| Crystal | Symmetry | Theory | Remark | Highest phonon wavenumber at q = 0 (without LO–TO splitting) [cm⁻¹] |
|---|---|---|---|---|
| IrPt4 | #87 | MACE-MPA-0 (machine-learned potential) | without LO-TO splitting | 161 |
| HfPtSSe3 | #6 | PBE+D3(BJ) | without LO-TO splitting | 375 |
| MgScSe2I | #119 | PBEsol | without LO-TO splitting | 295 |
| WMo2Si6 | C222 | PET-OMAD-S (machine-learned potential) | without LO-TO splitting | 409 |